First-principles data

| Crystal | Space group | System | Functional | Maximum local spin moment [μ_B] | Energy relative to the unstrained structure [meV atom⁻¹] | Half-trace of the in-plane stress tensor (compression negative) [GPa] |
|---|---|---|---|---|---|---|
| MnCr2SiSe6 | R3, No. 146 | -2% (0001) biaxial strain | r2SCAN | 4.372 | 7.574 | -3.010 |